Calculations on tetragonal Pt8CuAg3 (P-4m2) with DFT (PBEsol) yield a computed E_gap of 0.00 eV.
Calculations on orthorhombic ordered Cd0.25Hg0.75S0.75Se0.25 (Amm2) with WC (remark: doubtful: it includes the strain energy of another functional's geometry) yield a formation enthalpy of -0.30 eV per atom.
Calculations on Y incorporated on the Sc sublattice in double perovskite Ca2ScOsO6 (sublattice concentration 1/4) with HSE06 hybrid DFT (remark: not the ground state) yield a lattice parameter along the a axis of 5.476 Å, a cell length b of 5.646 Å, a unit-cell edge length c of 9.544 Å, a ⟨dNN⟩ (dopant site, 6-fold coordination) of 2.191 Å and a change in average atomic volume of 1.928 %.
Calculations on the (100) surface of Cs2GeCl5Br (I4mm) (11.0 Å film) with HSE06 hybrid DFT yield a surface energy γ of 0.09 J m⁻².
With HISS, we obtain for tetragonal Pt4AgCu5(101) surface (P4/mmm) (film thickness 10.8 Å) an E_vac − EF of 4.88 eV.
Calculations on C incorporated on the O sublattice (5-fold site) in orthorhombic Ca2SnO4 (dicalcium stannate) (Pbam) (sublattice concentration 1/32) with r2SCAN meta-GGA (remark: doubtful) yield a max. atomic spin moment ms of 1.217 μB.
With rVV10, we obtain for an ultrathin sheet of monoclinic CuC4N2H4Cl2 (C2/m) (1 ML) a directional harmonic mean hole mass ⟨1/mh*⟩⁻¹ of 1.746 m0 and a max. atomic spin moment ms of 0.544 μB.
Calculations on the (010) surface of FeCoNi3 (Cmcm) (17.3 Å film) with DFT (PBEsol) yield a surface energy γ of 2.82 J m⁻².
Calculations on monoclinic Sc5Ga2N7(001) surface (C2/m) (film thickness 13.7 Å) with TASK yield a computed E_gap of 1.90 eV.
With HSE06 hybrid DFT, we obtain for neutral Ir on the Na site in cubic NaRaIrH6 (F-43m) (36-atom simulation cell) (remark: doubtful) a computed largest eigenvalue gap in the neighborhood of the Fermi level of 2.077 eV.
With HSE06 hybrid DFT, we obtain for Ti substituting for Y in SrYF5 (C2/c) (1 in 4) a lattice parameter along the a axis of 4.261 Å, a cell length b of 15.57 Å, a unit-cell edge length c of 5.634 Å, a ⟨dNN⟩ (dopant site, 8-fold coordination) of 2.119 Å and a change in average atomic volume of -3.300 %.
With DFT (PBEsol), we obtain for vanadium incorporated on the Ta sublattice in cubic Au3TaSe4 (P-43m) (sublattice concentration 1/4) a substitutional energy of 0.61 eV.
Calculations on Ba substituting for Y in CaYCuTe3 (Cmcm) (1 in 6) with r2SCAN meta-GGA yield a lattice parameter along the a axis of 4.284 Å, a cell length b of 14.21 Å, a unit-cell edge length c of 11.63 Å, a ⟨dNN⟩ (dopant site, 6-fold coordination) of 3.304 Å and a change in average atomic volume of 2.874 %.
With MACE-MPA-0 (machine-learned potential), we obtain for tetragonal TaTiW2Mo2 (I4/mmm) a compression modulus of 267 GPa.
With DFT-LDA, we obtain for the (11-20) surface of InAl3As4 (P3m1) (10.2 Å film) (remark: doubtful: it includes the strain energy of another functional's geometry) a surface energy γ of 0.75 J m⁻².
Calculations on a neutral Cd vacancy (site 3 of 3) in CdSe (R3m) (24-atom cell, Se-rich) with DFT (PBEsol) (remark: doubtful) yield a formation energy of 2.20 eV.